| Compound | Symmetry | System | Theory | Result |
|---|---|---|---|---|
| ZrCo2BSi | I4mm | point defect Pd_{Co}, 1 of 10 replaced | PBEsol | near-Fermi-level density of states (DOS, window half-width ≈ 0.4 eV) 0.540 states/eV per atom |
| Sc3URe8 | P3m1 | - | HSE06 | near-Fermi-level density of states (DOS, window half-width ≈ 0.4 eV) 0.554 states/eV per atom; degree of spin polarisation around EF -7.80 %; max. atomic spin moment ms 1.867 μB |
| LaAu6 | C2/c | neutral point defect La_{Au} (site 2 of 3), calculated in a cell of 28 atoms | BEEF-vdW | near-Fermi-level density of states (DOS, window half-width ≈ 0.4 eV) 0.397 states/eV per atom |
| MgCo | Fd-3m | - | HSE06 | near-Fermi-level density of states (DOS, window half-width ≈ 0.4 eV) 0.273 states/eV per atom; degree of spin polarisation around EF 7.12 %; max. atomic spin moment ms 2.106 μB |
| G-phase MnAl12 | - | - | HSE06 | near-Fermi-level density of states (DOS, window half-width ≈ 0.4 eV) 0.234 states/eV per atom |
| Cr2WMoC4 | Pmm2 | neutral point defect Vac_{Cr} (site 1 of 2), calculated in a cell of 32 atoms | PBEsol | near-Fermi-level density of states (DOS, window half-width ≈ 0.4 eV) 0.365 states/eV per atom |
| Y2NiAl8 | P4/mmm | neutral point defect Ni_{Al} (site 3 of 3), calculated in a cell of 33 atoms | r2SCAN | near-Fermi-level density of states (DOS, window half-width ≈ 0.4 eV) 0.304 states/eV per atom |
| CaAg6In6 | C2/m | point defect Zn_{Ag} (site 1 of 2), 1 of 12 replaced | HSE06 | near-Fermi-level density of states (DOS, window half-width ≈ 0.4 eV) 0.285 states/eV per atom |